Computed values

## an isolated pair of neutral S and Hg atoms, lowest electronic state found, head-on collision, by centre-of-mass energy
scalar-relativistic r²SCAN results
remark: not checked against measurements
minimum approach distance at an energy of 1 eV: 1.883 Å
minimum approach distance at an energy of 3 eV: 1.765 Å
minimum approach distance at an energy of 10 eV: 1.570 Å
minimum approach distance at an energy of 30 eV: 1.344 Å
minimum approach distance at an energy of 100 eV: 1.074 Å
minimum approach distance at an energy of 300 eV: 0.842 Å

## a-Si₃N₄ with 4.3 NH₂/nm² and 4.3 NH/nm², reaction N-H* + MoCl5 → N-MoCl4* + HCl at a full inhibitor layer of dichlorodimethylsilane (bound by SiMe2Cl2 + H* → SiC2H6Cl* + HCl; 2.6 per nm²), surface cell area 1.16 nm²
optB88-vdW//r²SCAN+rVV10 results
remark: not checked against measurements; its edge-sharing tetrahedra may be unusually reactive; one patch of a glass that a learned potential made; the slab has a lower form
overall energy change of reaction from isolated reactants to isolated products: -0.15 eV